Simulation summary

RPBE gives a neutral lattice vacancy (VFe) in cubic iron (space group No. 229) (FM spin configuration) (remark: not checked against measurements) an energy of formation of 2.00 eV. Measurements on Fe (Im-3m) find a vacancy formation energy of 154 kJ/mol.
DFT-LDA predicts that wurtzite-structure AlN containing 16.7 at.% calcium and 16.7 at.% zirconium relative to total cations (film orientation (0001), +2% biaxial strain, Al32Ca8Zr8N48 simulation cell, one quasi-random structure) (remark: not checked against measurements) has a cell parameter a of 3.351 angstrom and a c-axis lattice parameter of 4.958 angstrom.